Calculated properties

- scandium tin oxide (Sc₄SnO₈) [C2/m]: DFT-r2SCAN density 4.299 g/cm³, mean distance to the nearest neighbour 2.038 Å, lattice constant a 11.90 Å, lattice constant b 3.173 Å, lattice constant c 10.34 Å, β of the conventional cell 122.4 °
- strontium iridium aluminum silicide (Sr₂Ir₂AlSi) [P4mm], biaxially strained by -4.5% in the (001) plane: HSE12 calculated band gap 0.0 eV
- FeB-type TiSi [Pnma], +0.8% biaxial strain in the (100) plane: DFT-r2SCAN density of states within about 0.2 eV of the Fermi level 0.279 states/eV per atom, energy relative to the unstrained cell 1.797 meV/atom, mean in-plane stress, positive in tension 2.398 GPa
- 9R-barium metasilicate, [11̄00] axis strained uniaxially by -4.5%: r2SCAN+D4 calculated smallest direct gap 4.895 eV